DFT results

AlAs3Ga2 [Imm2], Te_As (next to 1 Al and 3 Ga), +0.75% (001) epitaxial strain, dopant fraction 1/15 by PBEsol => lattice parameter a 4.044 Å, unit-cell parameter b 12.12 Å, doped-site bond distance d_avg, averaged over the 4 nearest neighbours 2.693 Å, relative change in mean atomic volume 1.521 %
beta-GaSe [P63/mmc], I_Se, +2.4% (0001) epitaxial strain, dopant fraction 1/16 by PBE+D3(BJ) => lattice parameter a 3.868 Å, doped-site bond distance d_avg, averaged over the 3 nearest neighbours 2.803 Å, relative change in mean atomic volume 0.140 %